Simulation summary

Compound & Case & Theory & Remark & Result \\
\hline
reaction Ir(C2H4)2(Cp)* → Ir(cyclo[CCHCHCHCH])(C2H4)2* + H* on Ir(211) precovered with 7.7 O per nm² & lateral cell area: 1.82 nm² & optB88-vdW//rev-vdW-DF2 & the same calculation in rev-vdW-DF2 missed its lab check on clean surfaces' barriers; any barrier to entering the layer is left out & energy of the transition state relative to the gas-phase reactant -1.30 eV \\
a bilayer of GaSe-type In2SSe (S-In-In-Se from the bottom) on GaSe-type In2SSe (Se-In-In-S from the bottom) midway between AbbA BccB and AbbA CaaC stacking & sites lettered from the bottom, anions in capitals & r²SCAN+rVV10 & not checked against measurements & energy relative to AbbA BccB stacking 22.61 meV per unit cell; interlayer spacing between the facing atomic planes 3.128 Å \\